r2SCAN+rVV10 gives Zn3AsBr3 in Pm a m_e* (DOS) of 0.22 mₑ, an effective density of states in the conduction band at 300 K of 2.6e+18 cm⁻³, a CB1–CB2 separation of 0.73 eV, a hole eff. mass of 0.39 mₑ, a hole density-of-states effective mass of 0.89 mₑ and an effective density of states for holes at T = 300 K of 2.1e+19 cm⁻³. r2SCAN+U gives Zn2NiTa2O8 in C2/c a m_e* (DOS) of 2.1 mₑ, an effective density of states in the conduction band at 300 K of 7.7e+19 cm⁻³, a gap to the next-higher conduction band in the same spin channel of 0.14 eV, an energy of the opposite-spin conduction band minimum above the CBM of 0.52 eV, a hole eff. mass of 3.2 mₑ and a hole density-of-states effective mass of 2.8 mₑ. r2SCAN meta-GGA gives Ni15Zn4Sb in P4/mmm a ΔH_f of -0.10 eV atom⁻¹. r2SCAN meta-GGA gives NiMgGe₂ in Cmcm a bulk modulus K of 94 GPa. r2SCAN+rVV10 gives Rb₃TeS₂ in P6̄2m an electron effective mass of 0.21 mₑ. r2SCAN+U+rVV10 predicts that MoNa₂Cl₆ in R3̄ has a m_e* (DOS) of 1.5 mₑ, an effective density of states in the conduction band at 300 K of 4.5e+19 cm⁻³, a gap to the next-higher conduction band in the same spin channel of 2.72 eV, an energy of the opposite-spin conduction band minimum above the CBM of 1.26 eV, a hole eff. mass of 3.7 mₑ and a hole density-of-states effective mass of 6.1 mₑ. r2SCAN meta-GGA predicts that Ga₂Ir₂BaB in P4/mmm has a L* of 73, a redness (a*) of 1, a CIE b* of 4 and a CIELAB chroma C* of 4. r2SCAN+SOC predicts that Tl₂CdC₂O₆ in R3̄m has a valence-band spin splitting of 0.00 meV, a coefficient α of the SOC-induced valence-band spin splitting of 0.00 eV Å, a CB spin splitting of 0.00 meV and a conduction-band spin-splitting constant α of 0.00 eV Å. r2SCAN+rVV10 predicts that InAcPbCl₆ in P4₂nm has a closest Ac–Cl contact distance of 2.88 Å, a closest Pb–Cl contact distance of 2.88 Å and a closest In–Cl contact distance of 3.06 Å. Measurements on ZnO (wurtzite, P63mc) find a band gap of 3.2 eV. HSE06 hybrid DFT predicts that ZnO in P63mc has a calculated bandgap energy of 2.43 eV. r2SCAN+rVV10 predicts that CeK₂CsBr₈ in P2/m has a Ce 5d PDOS at E_F (states/eV/Ce atom) of 0.00, a Ce 4f PDOS at E_F (states/eV/Ce atom) of 1.65 and a Br 4p PDOS at E_F (states/eV/Br atom) of 0.002. r2SCAN meta-GGA gives AuMgY₄ in F4̄3m an occupation n_4d per Y atom of 2.1, an E_F-referenced center of mass of the occupied Y 4d partial DOS of -1.13 eV, an occupation n_5d per Au atom of 9.5 and an E_F-referenced center of mass of the occupied Au 5d partial DOS of -5.30 eV. r2SCAN+U+rVV10 predicts that Mn3In2I8 in C2/m has a magnetic moment of 0.00 μ_B/atom. r2SCAN meta-GGA gives Rb4IO6 in R-3c a resistivity–mean free path product along the worst axis of 292 ×10⁻¹⁶ Ω m² and a spin polarization of the current of -100 %. r2SCAN+U gives SrNiTi(PO4)3 in R3 a ∂E_g/∂p of 126 meV/GPa, a calculated band gap volume deformation potential of -5.56 eV, a calculated a_V (lowest direct gap) of -5.58 eV, a log-log slope of magnetic moment versus volume of 2.78 and a B of 44.1 GPa. r2SCAN meta-GGA gives SnCuY₃S₇ in P6₃ a ∂E_g/∂p of 27.8 meV/GPa, a calculated band gap volume deformation potential of -1.76 eV, a calculated a_V (lowest direct gap) of -1.77 eV and a B of 63.2 GPa.